Simulation summary

Crystal  Space group  Functional  Remark  Energy of mixing from Ba3As2Bi and Ba3As2Sb in the P-62m structure [meV/atom]
trigonal Ba₆As₄BiSb  No. 157  revTPSS  doubtful: it includes the strain energy of another functional's geometry  0.726